Simulation summary

AgCu2Sc3TeSe5 in P31m, (10-10) facet by DFT-r2SCAN → surface energy γ 0.40 J m-2
dysprosium lead boride Dy3PbB in Pm-3m, (310) facet by DFT-r2SCAN → surface energy γ 1.33 J m-2
Zr4O5N2 in Aea2, (122) facet by DFT-r2SCAN → surface energy γ 1.27 J m-2
MoAl2 in P6222, (21-31) surface by DFT-r2SCAN → surface energy γ 1.77 J m-2